Simulation summary

[LAK on r²SCAN geometries] amorphous InGaO_x (In/Ga = 1/5), H atom (neighbours Ga at 1.58 Å (which has 4 O), Ga at 1.93 Å (4 O); nearest O at 2.26 and 2.34 Å) at interstitial H (charge -1; as H on metal; nearest metals Ga at 1.6 Å, Ga at 1.9 Å, Ga at 2.6 Å, Ga at 2.9 Å and Ga at 3.0 Å) (remark: such values missed their lab check, which had only other elements; a learned potential made the glass; usually not the lowest form at this charge): NQCC C_Q for ²H = 0.071 MHz, electric field gradient asymmetry parameter = 0.50